Computed values

We ran HSE06-D3(BJ)//r2SCAN+rVV10 on a neutral As atom on Ge's site in Cl-covered Ge(110) (1.36 nm² cell) (remark: r2SCAN+rVV10 missed its lab check; includes the strain of a crowded layer) and found that its surface segregation energy referenced to layer 6, negative if favored is -0.20 eV, its segregation energy from layer 6 to layer 4, negative if favorable is -0.04 eV and its segregation energy from layer 6 to the outermost layer, with the receiving site's Cl lost to the gas phase as ½ Cl2 (negative values favour segregation) is -0.31 eV.